Computed values

When AgIn$_{3}$Pd$_{2}$Y$_{3}$ (P$\bar{6}$2m) is calculated with DFT (r2SCAN), the field gradient Vzz (Ag) is 5.26 ×10²¹ V/m², the field gradient's asymmetry (Ag) is 0.00, the field gradient Vzz (In) is -10.8 ×10²¹ V/m², the field gradient's asymmetry (In) is 0.35, the quadrupole coupling size (In) is 202 MHz and the highest NQR line (In) is 33.4 MHz.

When GePt$_{12}$Zn$_{3}$ (P4/mmm) is calculated with DFT (r2SCAN), the wavelength (dip in reflectance) is 750 nm and the reflectance (dip in reflectance) is 57 %.

We ran r2SCAN shifted to the HSE06 gap + spin-orbit coupling on At$_{2}$Cs (I4/mmm) and found that its refractive index at long wavelengths is 2.70, its electronic permittivity is 7.29, its birefringence at long wavelengths is 1.973, its birefringence at 589 nm is 0.493, its onset of direct absorption at 1 per μm is 1.29 eV and its theoretical onset above band gap is 0.01 eV.

We ran DFT (r2SCAN) on AmB$_{2}$ClO$_{4}$ (P$\bar{1}$) and found that its other spins edge below the valence band top is 1.11 eV and its other spins edge above the conduction band bottom is 2.52 eV.

We ran DFT (r2SCAN) on Au$_{2}$La$_{6}$Rh (P2$_{1}$/c) and found that its mean Bader basin volume (La) is 30.7 Å³, its mean Bader basin volume (Rh) is 29.6 Å³ and its mean Bader basin volume (Au) is 38.5 Å³.

We ran DFT (r2SCAN) on marcasite-type MnSb$_{2}$ (Pnnm) and found that its log moment slope with log volume is 0.89 and its hydrostatic bulk modulus is 50.7 GPa.

When C$_{14}$H$_{10}$CdN$_{12}$S$_{2}$ (P2$_{1}$/c) is calculated with r2SCAN+rVV10, the mean Bader charge (Cd) is 1.28 e, the mean Bader charge (C) is 0.58 e, the mean Bader charge (N) is -0.94 e, the mean Bader charge (H) is 0.14 e and the mean Bader charge (S) is 0.16 e.

We ran r2SCAN+U on NiO$_{6}$PuY (P$\bar{3}$1c) and found that its nearest neighbours (Pu–O) is 2.00 Å, its nearest neighbours (Ni–O) is 2.06 Å and its nearest neighbours (Y–O) is 2.28 Å.

We ran DFT (r2SCAN) on CrMn$_{2}$V (P4/mmm) and found that its volume is 13.8 Å³ per atom.

We ran r2SCAN+rVV10 on PoY (Fm$\bar{3}$m) and found that its bulk modulus is 60 GPa.

We ran DFT (r2SCAN) on BaO$_{8}$V$_{2}$Zn$_{2}$ (P$\bar{3}$) and found that its bulk over shear modulus is 3.60, its longitudinal sound speed is 5.11 km/s, its transverse sound speed is 2.30 km/s, its mean sound speed is 2.60 km/s, its Debye temperature is 302 K and its minimum lattice thermal conductivity is 0.83 W/(m K).

When Nb$_{2}$NiRh$_{3}$ (Cmmm) is calculated with DFT (r2SCAN), the reflectance (450 nm) is 64 %, the reflectance (550 nm) is 63 %, the reflectance (633 nm) is 62 % and the reflectance (650 nm) is 62 %.